With r2SCAN, we obtain for the (11-22) surface of tantalum beryllium boride (TaBeB) (P-6m2, #187) a surface energy γ of 3.78 J/m^2. With HSE06, on the structure from r²SCAN+rVV10, we obtain for O1-NiO2 (P-3m1) an ion-clamped dielectric constant from the HSE06 hybrid functional of 8.99. With r²SCAN+U, we obtain for Y2Cu(SO4)2(TeO3)2 (P-1) a r2SCAN+U BTE phonon MFP at 50% thermal conductivity accumulation at 300 K of 16.9 nm and a Γ_4ph/Γ_total of heat-carrying phonons at 300 K (r2SCAN+U, BTE) of 16.2 %. Calculations on ThTeSe2 (Cmcm) with vdW-DF-cx yield a heat of formation of -1.23 eV/atom. With HSE06, we obtain for zinc cobalt sulfide (Zn4CoS5) (I-4, #82) a calculated direct gap Eg^dir of 3.48 eV. With r2SCAN, we obtain for potassium lithium oxide (KLiO) (Cmce, #64) an average volume per atom of 14.5 Å^3/atom. Calculations on V6SnO8F6 (C2/m, #12) with r2SCAN yield an average volume per atom of 12.8 Å^3/atom. With r²SCAN with independent particles and HSE06's gap, where absorption reaches 1 per μm, we obtain for sodium indium bromide (NaInBr2) (I41/amd, #141) a photon energy at which the absorption coefficient reaches 1 μm⁻¹ of 2.26 eV. Calculations on lithium copper vanadium sulfide (Li2CuVS4) (I-42m, #121) with Boltzmann equation in r²SCAN yield an off-diagonal share of the lattice thermal conductivity at 300 K from r2SCAN Boltzmann transport of 3.26 %, a lattice thermal conductivity anisotropy κ_max/κ_min at 300 K (r2SCAN) of 1.7, a κ_lat along the lowest-conductivity axis (T = 300 K, r²SCAN) of 3.33 W/m-K, a mean relative phonon linewidth at 300 K (r2SCAN) of 2.8 % and a lattice thermal conductivity (κxx + κyy + κzz)/3 at 300 K (r2SCAN, BTE) of 4.85 W/m-K. With r2SCAN, we obtain for Co17Al15 intermetallic (Fm-3m, #225) a net magnetization of 0.00 Bohr magnetons per atom. Calculations on Sc2NiAl intermetallic (Fm-3m, #225) with r2SCAN yield a compression modulus of 95 GPa. With r2SCAN, we obtain for MgHfAlB6 (P6mm) a heat of formation of -0.43 eV/atom. With r2SCAN, we obtain for the (001) surface of lithium nickel phosphide (LiNi2P2) (I4/mmm, #139) (no spin) a surface energy γ of 1.02 J/m^2. With r²SCAN+U, we obtain for niobium vanadium oxide (NbV3O10) (Pc, #7) a crystal density of 4.48 g/cc and a signed distance to the hull of all other phases (positive above) of 59 meV atom⁻¹. Calculations on Ti6FeSbO16 (P2, #3) with HSE06, on the structure from r²SCAN+U, of the electrons alone, at long wavelengths yield a birefringence Δn of 0.114 and a refraction index of 2.366. Calculations on B2 PtSc with revTPSS yield a crystal density of 11.42 g/cc and a density of states at the Fermi energy of 0.61 per eV per atom. Calculations on potassium lithium magnesium phosphide (K3LiMgP14) (P1, #1) with LAK yield a calculated direct gap Eg^dir of 2.73 eV. With r²SCANh, we obtain for RbLu7Ga6Si2O24 (C2) an average volume per atom of 13.5 Å^3/atom. With r²SCAN+rVV10, we obtain for Mg5Bi4Y15AsSe15 (Pmm2, #25) a reflectance contrast between polarisations at 555 nm of 1 points. Calculations on αII-VO5P with r²SCAN+rVV10 yield a heat of formation of -2.48 eV/atom. In experiments on VO5P (phase not stated), the formation enthalpy is -1658.5 kJ/mol (298 K). Calculations on ScZr3MoTc7 intermetallic (P3m1, #156) (spin-orbit: if heavy) with anisotropic Eliashberg theory in r²SCAN yield an anisotropic Eliashberg Tc (r2SCAN, with any spin-orbit correction) of 16.9 K. Calculations on full-Heusler TiFe2Ge (Fm-3m, #225) with r2SCAN yield a crystal density of 8.19 g/cc, a signed distance to the hull of all other phases (positive above) of 97 meV atom⁻¹ and a cohesive energy Ec of 4.76 eV/atom. Calculations on Na2RbPO4 (Pna21, #33) with r2SCAN yield a compression modulus of 49 GPa. With r2SCAN, we obtain for magnesium platinum oxide (MgPt2O4) (P42/mmc, #131) a heat of formation of -1.02 eV/atom. With r²SCAN+rVV10, we obtain for the (001) surface of Cs2Au intermetallic (I4/mmm, #139) a surface energy γ of 0.16 J/m^2. With r2SCAN, we obtain for SrLa2C6 (P21/c) a compression modulus of 85 GPa. With r2SCAN, we obtain for half-Heusler SnIrTi a maximum on-site magnetic moment of 0.60 μ_B, a saturation magnetization of 0.19 T, an absolute spin polarisation at the Fermi level of 71 % and a min(E_non-FM) − EFM of 30 meV per magnetic atom. With Boltzmann equation in PET-MAD, on a structure that the potential relaxed and DFT didn't, we obtain for Ca2BN2Cl (R-3m, #166) (temperature: 300) a mean LTC at 300 K (phonon Boltzmann equation, machine-learned force field) of 7.22 W/m-K, a phonon thermal conductivity in the direction of highest conductivity at 300 K from Boltzmann transport calculations with an ML potential of 8.28 W/m-K, a smallest eigenvalue of κ_lat (ML potential, phonon BTE, T = 300 K) of 5.10 W/m-K, a ratio of maximum to minimum directional lattice thermal conductivity at 300 K from the Boltzmann transport equation with a machine learning interatomic potential of 1.62, an isotropic average of κl at 300 K in the absence of isotopic disorder (MLFF-based Boltzmann transport calculation) of 7.42 W/m-K and an average phonon linewidth-to-frequency ratio at 300 K from the Boltzmann transport equation with a machine-learned interatomic potential of 1.46 %. With Boltzmann equation in the hybrid HSE06, we obtain for CuNb3O8 (P-1) (temperature: 300) an average κL at 300 K (HSE06, BTE) of 6.61 W/m-K, a lattice thermal conductivity along the least conductive direction at 300 K (BTE, HSE06) of 3.31 W/m-K, a ratio of largest to smallest principal lattice thermal conductivity at 300 K from the phonon Boltzmann equation at the HSE06 level of 2.77, a phonon ⟨Γ/ω⟩ at 300 K (HSE06, BTE) of 2.04 % and an off-diagonal fraction κOD/κL at 300 K from phonon Boltzmann transport at the HSE06 level of 8.63 %. With Ziman's formula (on r²SCAN's electron-phonon coupling, with PBEsol's spin-orbit correction), we obtain for BaPt3Zn2 intermetallic (Cmcm, #63) a temperature coefficient of the phonon-limited resistivity at 300 K (r2SCAN, with any spin-orbit correction) of 0.339 % per K. With r²SCAN+rVV10, we obtain for MoTc2 intermetallic (P-3m1, #164) a net magnetization of 0.00 Bohr magnetons per atom. With Boltzmann equation in PET-MAD, on a structure that the potential relaxed and DFT didn't, we obtain for AlCsSi7P2 (P21/m, #11) (temperature: 300) a mean LTC at 300 K (phonon Boltzmann equation, machine-learned force field) of 10.77 W/m-K, a phonon thermal conductivity in the direction of highest conductivity at 300 K from Boltzmann transport calculations with an ML potential of 15.77 W/m-K, a smallest eigenvalue of κ_lat (ML potential, phonon BTE, T = 300 K) of 2.78 W/m-K, a ratio of maximum to minimum directional lattice thermal conductivity at 300 K from the Boltzmann transport equation with a machine learning interatomic potential of 5.66, an isotropic average of κl at 300 K in the absence of isotopic disorder (MLFF-based Boltzmann transport calculation) of 11.08 W/m-K and an average phonon linewidth-to-frequency ratio at 300 K from the Boltzmann transport equation with a machine-learned interatomic potential of 0.65 %.